DFT results

According to r²SCAN, Ge1 Mo1 Si1 (F222) (lattice fixed to that of TiGeSi) has a calculated band gap of 0.00 eV.

At the HISS level, Cd6 S1 Se3 Te2 (P31m) shows a calculated band gap of 1.89 eV.

At the SCAN0 level, K2SrCd2S4 (C2/m) shows a calculated band gap of 3.58 eV.

At the GW (G₀W₀@HSE06) level, Ag2 Hg1 S3 Se1 Sn1 (Cm) shows a calculated band gap of 0.92 eV.

At the HSE level, ordered In0.25Al0.75N (R3m) (ε_biax = +3.6% in the (0001) plane, all other strains zero) shows a calculated band gap of 2.42 eV.

At the vdW-DF2 level, Mg2Hf5Zr3Zn2 (Imm2) shows a calculated band gap of 0.00 eV.

According to LDA, Ca2 Mg1 Se3 (Immm) has a calculated band gap of 2.13 eV.

At the r2SCAN0 level, ordered Ga0.5Al0.5As (P3m1) shows a calculated band gap of 2.47 eV.

According to rev-vdW-DF2, Ag1 Cu2 Pt1 (I4/mmm) has a calculated band gap of 0.00 eV.

At the SOGGA level, LaAg3In2 (Cmmm) shows a calculated band gap of 0.00 eV.

According to r2SCAN+rVV10+SOC, La1 Lu1 O6 Y2 (Pm) (uniaxially strained by +1% along [100]) has a calculated band gap of 4.36 eV.

At the r2SCAN+D3(BJ) level, Au1 Cd1 Cu1 Ge1 S3 Te1 (P1) (P = 2 GPa) shows a calculated band gap of 0.62 eV.